Simulation summary

formula, functional, remark, result
step Al(CH₃)* + H* ⟶ CH₄* + Al* on the mixed Al/Ir-terminated IrAl(110) slab, harmonic transition-state theory on RPBE//rev-vdW-DF2, -, "common logarithm of the rate constant of the forward reaction in s⁻¹ per site, at 200 °C and unit coverages -9.7; common logarithm of the rate constant of the forward reaction in s⁻¹ per site, at 300 °C and unit coverages -5.9; common logarithm of the rate constant of the forward reaction in s⁻¹ per site, at 400 °C and unit coverages -3.3; log10(k_rev/s⁻¹) at 300 °C, per site at unit coverages 1.8"
surface reaction CH₂C(O)CHC(CH₂)O(ads) + O(ads) → CH₂C(O)CHC(CH)O(ads) + OH(ads) on Co(0001), harmonic transition-state theory on optB88-vdW//rev-vdW-DF2, the same calculation in rev-vdW-DF2 missed its lab check on barriers, "common logarithm of the rate constant of the forward reaction in s⁻¹ per site, at 200 °C and unit coverages -2.6; common logarithm of the rate constant of the forward reaction in s⁻¹ per site, at 300 °C and unit coverages 0.2; common logarithm of the rate constant of the forward reaction in s⁻¹ per site, at 400 °C and unit coverages 2.1; log10(k_rev/s⁻¹) at 300 °C, per site at unit coverages 4.7"
the reaction SiI2CH2CHCH2* → SiICH2CHCH2* + I* on Si-terminated NiSi2(111), harmonic transition-state theory on optB88-vdW//rev-vdW-DF2, the same calculation in rev-vdW-DF2 missed its lab check on barriers, "log10(k_1/s⁻¹), forward step, T = 200 °C 7.3; log10(k_1/s⁻¹), forward step, T = 300 °C 8.2; log10(k_1/s⁻¹), forward step, T = 400 °C 8.9; log10(k_rev/s⁻¹) at 300 °C, per site at unit coverages 5.6"
*CH₄ → *CH₃ + *H over Mo(110), harmonic transition-state theory on rev-vdW-DF2, this method missed its lab check on barriers, "log10(k_1/s⁻¹), forward step, T = 200 °C 4.1; log10(k_1/s⁻¹), forward step, T = 300 °C 5.1; log10(k_1/s⁻¹), forward step, T = 400 °C 5.7; log10(k_rev/s⁻¹) at 300 °C, per site at unit coverages 0.4; log10 γ at 300 °C, γ = reaction probability per gas-surface collision -6.2"